Calculated properties

[Fe(C4H2O4)(H2O)4]+ (solvent: water), octahedral, sextet, ligand bound by 2 carboxyl O; ligand, in any protonation state: maleate by ωB97M-V/SMD//B3LYP-D4 with no outer waters -> IAO charge on Fe 1.95 e, intrinsic atomic orbital charge on the maleate ligand -1.43 e, ⟨q_IAO⟩ of the H₂O ligands 0.12 e, q_IAO(most positive H) 0.448 e, Fe spin population 4.35
aqueous [Fe(C6H6NO6)(H2O)2], distorted octahedral, sextet, ligand bound by 1 amine N and 3 carboxyl O; ligand, in any protonation state: nitrilotriacetate by ωB97M-V/SMD//B3LYP-D4 with no outer waters -> IAO charge on Fe 1.89 e, intrinsic atomic orbital charge on the nitrilotriacetate ligand -2.13 e, ⟨q_IAO⟩ of the H₂O ligands 0.12 e, q_IAO(most positive H) 0.450 e, Fe spin population 4.29